Calculated properties

| Crystal | Space group | System | Functional | Inelastic lifetime τ of 2 eV electrons in the G0W0 approximation [fs] | G0W0 electron inelastic mean free path at 2 eV [nm] | G0W0 hole lifetime at 2 eV [fs] | Inelastic mean free path (IMFP) of 2 eV holes from G₀W₀ [nm] | G0W0 electron inelastic mean free path at 5 eV [nm] |
|---|---|---|---|---|---|---|---|---|
| rhombohedral Sb3Te4 | R-3m, no. 166 | start: r²SCAN | G0W0@r2SCAN | 5.9 | 4.8 | 13.1 | 11.9 | 2.7 |